Computed values

We ran r²SCAN+rVV10 on monoclinic Ag2Ga2TeS3 (C2) and found that its theoretical density is 5.19 g/cm^3, its decomposition energy ΔEd (compound minus competing phases) is 24 meV per atom and its E_coh per atom is 3.54 eV/atom.
We ran r2SCAN on MnCo6Al5 (Cmmm) and found that its formation energy is -0.5 eV/atom.
When monoclinic Ni5O6 (C2/m) is calculated with r²SCAN+U with the gap of HSE06, with independent particles, the thin-film extinction coefficient (k) at λ = 365 nm is 1.35 and the 365 nm refractive index (RI) of the film is 2.37.
When hexagonal GdIrIn (P-62m) is calculated with r2SCAN (remark: the magnetic order is undecided), the site magnetic moment (max.) is 7.09 μB, the μ_0M_s is 0.00 T, the unsigned degree of spin polarisation at EF is 0.00 % and the magnetic energy difference ΔE = E_other − EFM (lowest-energy other order) is -4 meV per magnetic atom.